{"formula": "bond-breaking step that turns adsorbed SiF2 into adsorbed SiF plus fluorine adatom on Co/Si-terminated CoSi2(110)", "xc": "RPBE//rev-vdW-DF2", "activation barrier relative to the adsorbed reactant [eV]": 0.74, "transition-state energy relative to the gas-phase reactant [eV]": -0.77}
{"formula": "reaction Al(hfac)* → Al* + hfac* on Al/Cu-terminated θ-CuAl2(101)", "case": "hfac: hexafluoroacetylacetonate", "xc": "r²SCAN+rVV10//rev-vdW-DF2", "remark": "the same calculation in rev-vdW-DF2 missed its lab check; a much lower path may exist", "activation barrier relative to the adsorbed reactant [eV]": 1.40}